According to HSE06@PBE, gallium(III) phosphide has a theoretical bandgap energy of 2.24 eV. Measurements on it find a band gap of 2.27 eV (zincblende, 300 K, indirect). According to optB88-vdW, IrCuIn2 (space group P4/mmm) has a formation energy of 0.06 eV atom⁻¹. At the GGA-PBEsol level, table salt shows a harmonic mean of the directional hole effective masses of 1.240 m₀. At the PET-OMat-S (machine-learned potential) level, TiCoAg2 (space group P4mm) shows a second-order elastic constant C44 of 50.63 GPa, a Poisson's ratio (Voigt–Reuss–Hill average) of 0.350, a longitudinal wave velocity of the polycrystalline aggregate of 4.243 km s⁻¹, a transverse acoustic velocity vT in polycrystalline form of 2.037 km s⁻¹ and a Debye temperature ΘD from the average sound velocity of 271.7 K.